DFT results

| compound | symmetry | method | result |
|---|---|---|---|
| tetragonal Th2N2Te | I4/mmm | DFT (r2SCAN) | rms displacement at 298 K (Th, c) 0.072 Å; rms displacement at 298 K (Th, perpendicular to c) 0.066 Å; rms displacement at 298 K (N, c) 0.090 Å; rms displacement at 298 K (N, perpendicular to c) 0.071 Å; rms displacement at 298 K (Te, c) 0.097 Å; rms displacement at 298 K (Te, perpendicular to c) 0.106 Å |
| triclinic LuV2O6 | P-1 | r2SCAN+U | rms displacement at 298 K (O, a) 0.084 Å; rms displacement at 298 K (O, b) 0.085 Å; rms displacement at 298 K (O, c) 0.083 Å |
| CaPtO3 | Cmcm | DFT (r2SCAN) | rms displacement at 298 K (O, a) 0.070 Å; rms displacement at 298 K (O, b) 0.069 Å; rms displacement at 298 K (O, c) 0.072 Å |
| BaSrMgSi2O7 | P21 | DFT (r2SCAN) | rms displacement at 298 K (O, a) 0.088 Å; rms displacement at 298 K (O, b) 0.098 Å; rms displacement at 298 K (O, c) 0.096 Å |
| hexagonal SrGaAsO | P63mc | DFT (r2SCAN) | rms displacement at 298 K (O, c) 0.089 Å; rms displacement at 298 K (O, perpendicular to c) 0.099 Å |
| PbFeO(BO3) | Pnma | r2SCAN+U | rms displacement at 298 K (Pb, a) 0.100 Å; rms displacement at 298 K (Pb, b) 0.099 Å; rms displacement at 298 K (Pb, c) 0.082 Å; rms displacement at 298 K (Fe, a) 0.095 Å; rms displacement at 298 K (Fe, b) 0.065 Å; rms displacement at 298 K (Fe, c) 0.081 Å |
| MoCr2Si6 | C222 | DFT (r2SCAN) | rms displacement at 298 K (Si, a) 0.062 Å; rms displacement at 298 K (Si, b) 0.061 Å; rms displacement at 298 K (Si, c) 0.060 Å |
| tetragonal LiNdTiO4 | P4/nmm | DFT (r2SCAN) | rms displacement at 298 K (O, c) 0.091 Å; rms displacement at 298 K (O, perpendicular to c) 0.086 Å |